{"compound": "cubic YPt", "space_group": "Pm-3m, cubic", "method": "r2SCAN", "remark": "doubtful: two programs disagree under PBEsol", "electron-phonon coupling strength λ": 0.408}
{"compound": "orthorhombic Sc₂ZrRu₃Si₃", "space_group": "Amm2, orthorhombic", "method": "r2SCAN", "electron-phonon coupling strength λ": 0.445, "mean free path le of conduction electrons at 300 K [nm]": 4.181}
{"compound": "cubic ZrRuNiZn", "space_group": "F-43m, cubic", "method": "r2SCAN", "electron-phonon coupling strength λ": 0.110, "mean free path le of conduction electrons at 300 K [nm]": 18.54}
{"compound": "orthorhombic RuSi", "space_group": "Pnma, orthorhombic", "method": "PBEsol", "electron-phonon coupling strength λ": 0.374, "mean free path le of conduction electrons at 300 K [nm]": 4.206}
{"compound": "orthorhombic Ti₆C", "space_group": "Cmmm, orthorhombic", "method": "PBEsol", "electron-phonon coupling strength λ": 0.344, "mean free path le of conduction electrons at 300 K [nm]": 3.335}
{"compound": "rock-salt InAs", "space_group": "Fm-3m", "method": "PBEsol", "remark": "doubtful", "electron-phonon coupling strength λ": 0.942}
{"compound": "cubic HfZr₃C₄", "space_group": "Pm-3m, cubic", "system": "constrained to the HfNb₃C₄ lattice", "method": "r2SCAN", "electron-phonon coupling strength λ": 0.144, "mean free path le of conduction electrons at 300 K [nm]": 32.92}
{"compound": "WMoRu3Ag3", "space_group": "Amm2", "system": "on the lattice of WMoRu3Ir3", "method": "PBEsol", "electron-phonon coupling strength λ": 0.364, "mean free path le of conduction electrons at 300 K [nm]": 4.955}
{"compound": "HfRe", "space_group": "Pm-3m", "system": "on the lattice of TiRe", "method": "PBEsol", "electron-phonon coupling strength λ": 0.257, "mean free path le of conduction electrons at 300 K [nm]": 20.15}
{"compound": "orthorhombic ScAlGe", "space_group": "Cmcm, orthorhombic", "method": "PBEsol", "electron-phonon coupling strength λ": 0.321, "mean free path le of conduction electrons at 300 K [nm]": 10.47}
{"compound": "monoclinic W₄Mo", "space_group": "C2/m, monoclinic", "method": "r2SCAN", "electron-phonon coupling strength λ": 0.283, "mean free path le of conduction electrons at 300 K [nm]": 17.21}
{"compound": "TiMo3B4", "space_group": "Pmm2", "system": "on the lattice of TiNb3B4", "method": "r2SCAN", "electron-phonon coupling strength λ": 0.514, "mean free path le of conduction electrons at 300 K [nm]": 4.869}
{"compound": "TaW3CN3", "space_group": "Pmm2", "method": "r2SCAN", "electron-phonon coupling strength λ": 0.803, "mean free path le of conduction electrons at 300 K [nm]": 4.415}
{"compound": "orthorhombic VNbMo₆", "space_group": "Amm2, orthorhombic", "method": "r2SCAN", "electron-phonon coupling strength λ": 0.265, "mean free path le of conduction electrons at 300 K [nm]": 16.73}
{"compound": "orthorhombic PtZn₂Cu", "space_group": "Cmmm, orthorhombic", "method": "r2SCAN", "electron-phonon coupling strength λ": 0.351, "mean free path le of conduction electrons at 300 K [nm]": 14.09}
{"compound": "W3VC4", "space_group": "Amm2", "method": "r2SCAN", "electron-phonon coupling strength λ": 0.455, "mean free path le of conduction electrons at 300 K [nm]": 5.623}
{"compound": "orthorhombic HfVW₂", "space_group": "Cmmm, orthorhombic", "system": "constrained to the NbVW₂ lattice", "method": "PBEsol", "electron-phonon coupling strength λ": 0.719, "mean free path le of conduction electrons at 300 K [nm]": 5.324}
{"compound": "orthorhombic WRuIrRh", "space_group": "Pmmm, orthorhombic", "system": "constrained to the WRuIrCo lattice", "method": "r2SCAN", "electron-phonon coupling strength λ": 0.250, "mean free path le of conduction electrons at 300 K [nm]": 16.95}
{"compound": "orthorhombic WRu", "space_group": "Cmmm, orthorhombic", "method": "r2SCAN", "electron-phonon coupling strength λ": 0.352, "mean free path le of conduction electrons at 300 K [nm]": 12.36}
{"compound": "cubic Ti₆ZnSi", "space_group": "Pm-3, cubic", "method": "r2SCAN", "electron-phonon coupling strength λ": 0.657, "mean free path le of conduction electrons at 300 K [nm]": 1.828}
{"compound": "orthorhombic MoRu₃", "space_group": "Pmm2, orthorhombic", "method": "PBEsol", "electron-phonon coupling strength λ": 0.666, "mean free path le of conduction electrons at 300 K [nm]": 4.853}
{"compound": "La4GaPS2", "space_group": "P2/m", "system": "on the lattice of Y4GaPS2", "method": "PBEsol", "electron-phonon coupling strength λ": 0.291, "mean free path le of conduction electrons at 300 K [nm]": 7.465}
{"compound": "monoclinic MoRu₂", "space_group": "C2/c, monoclinic", "system": "constrained to the MoNi₂ lattice", "method": "PBEsol", "electron-phonon coupling strength λ": 0.472, "mean free path le of conduction electrons at 300 K [nm]": 7.479}
{"compound": "orthorhombic Hf₃TiN₄", "space_group": "Cmmm, orthorhombic", "method": "r2SCAN", "electron-phonon coupling strength λ": 0.904, "mean free path le of conduction electrons at 300 K [nm]": 3.471}